RuIr5Ga4 (space group P4/mmm, no. 123) by v2-sregTM -> DOS within ~0.2 eV of E_F 0.483 states/eV per atom